First-principles data

crystal; symmetry; case; theory; hole conductivity effective mass (directional harmonic mean) [m_0]
Ca2AsBr; P-6m2, No. 187; -; PBEsol; 0.802
InGaZnO4 (indium gallium zinc oxide); R3m, No. 160; +0.75% biaxial strain in the (0001) plane; r2SCAN; 1.167
Sb2Se2Te; -; sheet; GLLB-SC; 0.472
AgYS2; R-3m, No. 166; on the lattice of KYS2; PBE; 0.519